r²SCAN gives C₃Ga₃Ta₂Zr₄ (C2/c) an average volume per atom of 16 Å³ per atom.

r²SCAN gives Ir₃Ti₅ (P4/mmm) an average volume per atom of 15 Å³ per atom.

r²SCAN gives NiRu₃Sc₂ (R3̄m) an average volume per atom of 15 Å³ per atom.

r²SCAN+rVV10 predicts that O₁₉Ta₆Te₂ (P6₃/m) has an average volume per atom of 13 Å³ per atom.